| compound | symmetry | case | theory | result |
|---|---|---|---|---|
| Hf2SnS4Se2 | P3m1 | at 0.5 GPa | HSE06+D3 | calculated minimum direct band gap 2.110 eV; direction-averaged hole mass mh (harmonic mean) 0.327 mₑ |
| BaCdPCl | R3m | on the lattice of BaSrPCl | HSE06 | calculated minimum direct band gap 1.736 eV |